## PdZnPb8 (C222), +2.4% biaxial strain in the (010) plane
PET-OMAD-S (machine-learned potential) results
strain-induced change in total energy: 4.824 meV per atom
⟨σ∥⟩ (tension positive): 1.152 GPa

## kesterite-type Cu2ZnSnS4, +1.6% biaxial (001) strain at constant perpendicular cell length
DFT (PBEsol) results
strain-induced change in total energy: 4.728 meV per atom
⟨σ∥⟩ (tension positive): 2.545 GPa